Simulation summary

## dissociation of SnH(NH2)3⁻ into Sn(NH2)3⁻ and H in the gas phase
ωB97M-V//ωB97X-D3(BJ) results
remark: not checked against measurements; the ion is at best metastable
dissociation energy at 0 K: 0.87 eV

## gas-phase reaction SnH3(NEtMe) → SnH2 + HNEtMe
ωB97M-V//PBE0-D3(BJ) results
remark: not checked against measurements
reaction enthalpy at 298 K: 63.5 kJ/mol
Gibbs energy of reaction at 298 K and 1 bar: 17 kJ/mol
Gibbs energy of reaction at 500 K and 1 bar: -15 kJ/mol
Gibbs energy of reaction at 700 K and 1 bar: -45 kJ/mol

## aqueous Si(OH)2F-OSiH3 + H3PO4 + H3O⁺ reaction (Si–O cleavage, SiO2 cluster model), 3 extra explicit H2O, [preassociated etchant] = 1 M, associative mechanism
LC-ωPBE-D3(BJ)/SMD//B3LYP-D4 results
remark: this method missed its lab check; the change with temperature is unreliable
log10 of the Eyring rate per bond in s⁻¹ (80 °C, 1 mol/L of preassociated etchant): 2.2
log10 of the Eyring rate per bond in s⁻¹ (160 °C, 1 mol/L of preassociated etchant): 2.2

## the aqueous cleavage of the Si-N bond of Si(OSiH3)(NH2)2-NHSiH3 (a cluster model of silicon oxynitride) by acid hydrolysis with H3O⁺, 3 further explicit waters, etchant at 1 mol/L, associative path
LC-ωPBE-D3(BJ)/SMD//B3LYP-D4 results
remark: this method missed its lab check; in ωB97M-V/SMD it lies below a neighboring minimum, so is no barrier from that side
Gibbs energy of the second transition state relative to the separated reactants (H transfer, 25 °C): -7.1 kJ/mol
Gibbs energy of the third transition state relative to the separated reactants (2 H transfers, 25 °C): -6.9 kJ/mol

## H/Si(110) at a coverage of one H on every top-layer Si atom, etch step (*Si)(*SiH)2SiH + HF(g) + H2O(g) → (*SiH)2SiHF + *SiH + H2O(g) (HF breaking the Si-Si back bond, with H2O as the proton's relay), computational cell spanning 1.25 nm² in the surface plane
rev-vdW-DF2//r²SCAN+rVV10 results
remark: r2SCAN+rVV10 missed its lab check on barriers; a higher saddle may lie on the way; the saddle covers only part of the step
activation barrier (from the adsorbed state): 1.71 eV
transition-state energy (relative to the separated reactants): 1.05 eV
reverse barrier (from the adsorbed products): 1.84 eV

## clean C54-TiSi2(001) surface, reaction RuCp2 → C10H9Ru* + H* (by C-H scission, with further changes of bonds; RuCp2 = bis(cyclopentadienyl)ruthenium), cell footprint 1.57 nm²
r²SCAN+rVV10 results
remark: other bonds change too; the slab has a lower form
Bader charge of the reacting Ti atom at the transition state: 1.42 e
Bader charge of the reacting C atom at the transition state: -0.44 e
Bader charge of the reacting H atom at the transition state: -0.16 e

## Al(N(CH3)2)(C2H5)2 adsorbate on Al3Ti(110) with Al termination
detailed balance with unit sticking on optB88-vdW//rev-vdW-DF2 results
remark: the same calculation in rev-vdW-DF2 missed its lab check on binding energies; some starts fell apart, so it may be short-lived
log10 of the desorption rate constant in s⁻¹ (200 °C): -0.3
log10 of the desorption rate constant in s⁻¹ (300 °C): 3.0
log10 of the desorption rate constant in s⁻¹ (400 °C): 5.4

## H2O_ads → OH_ads + H_ads on silicon-terminated Mo3Si(110)
RPBE//rev-vdW-DF2 results
remark: not checked against measurements
reaction energy (each species adsorbed separately): -0.26 eV

## H_i in a-In-Ga-Zn-O (In:Ga:Zn = 1:1:4), H attached to In (1.86 Å) and a second In (1.91 Å), 2.62 Å from the closest O, charge state q = -1
r²SCAN results
remark: a learned potential made the glass; this method's wavenumbers just missed their lab check
highest harmonic wavenumber of H: 1657 cm-1
Bader charge of H: -0.47 e

## amorphous SiO2 with 4.1 OH per nm², carrying the product of O-H* + Mo(cht)(CO)3 → O-Mo(CO)3(cht·H)*, H2 adsorbed, 1.45 nm² supercell, gas pressure 10 Pa
transition-state theory on optB88-vdW//r²SCAN+rVV10 results
remark: not checked against measurements; one patch of a glass that a learned potential made; the slab has a lower form
log10 of the equilibrium fractional coverage by the intact molecule, ignoring reactions (250 °C): -7.3

## amorphous In-Zn oxide (In:Zn = 1:2), O atom (bonded to 1 In and 2 Zn; 1.58 Å from the defect) at interstitial H (charge +1; as a hydroxyl; nearest metals Zn at 2.4 Å, Zn at 2.6 Å, Zn at 2.6 Å, In at 2.7 Å and In at 2.8 Å)
HSE06 on r²SCAN geometries results
remark: such values missed their lab check; a learned potential made the glass
quadrupole coupling C_Q of ¹⁷O: -4.27 MHz

## low-density a-InGaZnO4 (ρ = 4.75 g/cm³), O atom (bonded to 1 In and 2 Zn at 1.86 to 2.12 Å), undefected host, quenched structure no. 1
HSE06 on r²SCAN geometries results
remark: such values missed their lab check; a learned potential made the glass
quadrupole coupling C_Q of ¹⁷O: 6.07 MHz

## Ni2Si [Pnma]
r²SCAN results
remark: not checked against measurements
bulk ballistic conductance per area at 300 K (along [010]): 0.651 ×10¹⁵ S/m²

## amorphous In-Ga-Zn-O (In:Ga:Zn = 5:1:3), Zn atom (neighbours O at 1.90, 1.93 and 2.00 Å; nearest metal Zn at 2.94 Å; 2.0 Å from the defect) at an O vacancy (charge +1; the missing O was bonded to 1 Ga and 2 Zn; nearest metals Ga at 1.8 Å, Zn at 2.0 Å, Zn at 2.2 Å, In at 2.9 Å and Ga at 3.4 Å)
HSE06 on r²SCAN geometries results
remark: not checked against measurements; a learned potential made the glass; the isotropic part lacks core polarization; this form is never the stable one in HSE06
isotropic ⁶⁷Zn hyperfine coupling: 107 MHz
principal ⁶⁷Zn hyperfine value (smallest in size): 100 MHz
principal ⁶⁷Zn hyperfine value (middle in size): 102 MHz
principal ⁶⁷Zn hyperfine value (largest in size): 120 MHz

## rutile (TiO2), Ag substituting for Ti, overall spin moment 0 μB when the defect charge is +1, 1 μB when it is 0
DD-r²SCAN results
remark: the same atoms are lower as another defect; depends on the cell's size; such values missed their lab check
vertical emission energy if radiative (electron capture at charge +1): 1.87 eV

## LaIr2B2C [I4/mmm, tetragonal], geometry optimized at the r²SCAN level
GGA-PBEsol results
ballistic conductance per area (across the (001) plane): 0.496 ×10¹⁵ S/m²
ballistic conductance per area (across the (100) plane): 0.639 ×10¹⁵ S/m²
ballistic conductance per area (across the (110) plane): 0.625 ×10¹⁵ S/m²
ballistic conductance per area (across the (101) plane): 0.621 ×10¹⁵ S/m²
ballistic conductance per area (across the (111) plane): 0.619 ×10¹⁵ S/m²

## reaction N2* → 2 N* on Si-terminated CoSi2(111) precovered with 16.1 Si per nm², 1.12 nm² of surface per periodic cell
r²SCAN+rVV10//rev-vdW-DF2 results
remark: the same calculation in rev-vdW-DF2 missed its lab check on clean surfaces' barriers; the surface itself rearranges; the products may have a lower form, or attract
reverse activation barrier from the separately adsorbed products: 1.24 eV

## baddeleyite-type HfO2, N substituting for O, charge +4, at a 3-fold site of O, C1 symmetry, local vibrational mode: the highest of 2
r²SCAN results
remark: its lab check passed, but had no case like this
isotope shift of the harmonic wavenumber (¹⁵N in place of ¹⁴N at the defect's N): -22.5 cm-1

## H2S on clean Pd(111), molecular adsorption, coverage 0.95 nm⁻²
RPA@PBEsol//r²SCAN+rVV10 results
remark: this method missed its lab check
adsorption energy (negative if bound): -0.80 eV

## non-crystalline Al2O3 on the (-201) plane of beta-phase Ga2O3, model's 26 Ga atoms bonded to four O in the β-Ga2O3 in a stack
PBEsol on HSE06 geometries results
remark: atoms' shifts narrowly missed their lab check; one small model of the interface; the glass has partly ordered
mean initial-state Ga 2p binding-energy shift (relative to the mean line inside the β-Ga2O3): 0.03 eV
lowest initial-state Ga 2p binding-energy shift (relative to the mean line inside the β-Ga2O3): -0.24 eV
highest initial-state Ga 2p binding-energy shift (relative to the mean line inside the β-Ga2O3): 0.25 eV

## NiAl(110) with 1.1 Cl per nm² on its terrace, etch step *NiCl + *Cl → NiCl2(g) (the Ni is an adatom, and takes Cl from the terrace), 0.92 nm² cell
r²SCAN+rVV10 results
remark: not checked against measurements
reaction energy (to the adsorbed product in its lowest form found): -0.23 eV

## V_O with 2 N substituting for 2 adjacent O, near the amorphous Al2O3/amorphous InGaZn4O7 interface, 0.1 Å into the a-Al2O3 from interface 1
HSE results
remark: one site in one model; the defect moves or rebonds away from this site
net spin moment (charge state +1): 1 μB
largest Hirshfeld spin of one atom, on N (charge state +1): 0.69 μB

## amorphous Ga-Zn-O with Ga:Zn = 5:1, O atom (of a hydroxyl; neighbours Ga at 1.86 Å (which has 4 O), Zn at 2.15 Å (4 O); H at 0.972 Å; 0.97 Å from the defect) at interstitial H (charge -1; as a hydroxyl; nearest metals Ga at 2.3 Å, Zn at 2.8 Å, Ga at 3.0 Å, Ga at 3.1 Å and Ga at 3.1 Å)
HSE06 ΔSCF on r²SCAN geometries results
remark: a learned potential made the glass; metals trap two of the electrons, and in HSE06 such forms are almost never as stable as charge +1; without the cell's charged background, about 0.2 eV higher per unit of positive charge
core-level O 1s binding-energy shift (relative to its element's mean in the defect-free film): 0.62 eV

## Hf0.5Zr0.5O2:Sn (Pca2₁, Sn on 18.8% of cation sites), fully relaxed, single Hf13Zr13Sn6O64 SQS
r²SCAN+rVV10 results
effective coordination number of O: 3.3
mean bond length of O: 2.129 Å